DFT results

[r2SCAN+rVV10] pristine cobalt (0001) substrate, surface Co atom (bonded to 9 Co, and to Cl of the adsorbate; 0.1 Å above the adsorbate-free surface's top heavy atom; one of 3 alike) beside reacted HCl (split into Cl (on Co) and H (on Co)), at a coverage of 1.19/nm² (remark: other products may be lower): lower end of the Co–Co bond-length range = 2.42 Å, maximum Co–Co bond length = 2.55 Å, r(Co_surf–Cl_ads) = 2.32 Å
[r²SCAN] non-crystalline In–Ga–Zn oxide with [In]:[Ga]:[Zn] = 2:1:1, In atom (bonded to 4 O; 2.60 Å from the defect) at interstitial H (charge +1; as a hydroxyl; nearest metals In at 2.6 Å, In at 2.8 Å, In at 2.8 Å, In at 3.0 Å and Ga at 3.1 Å) (remark: not checked against measurements; a learned potential made the glass; without the cell's charged background, about 0.2 eV higher per unit of positive charge; with the core hole its sign may differ): ΔE_B(In 1s, initial state) with respect to the pristine-film In average = 0.39 eV, initial-state In 1s core-level binding energy shift relative to the same atom in the defect-free structure = 0.27 eV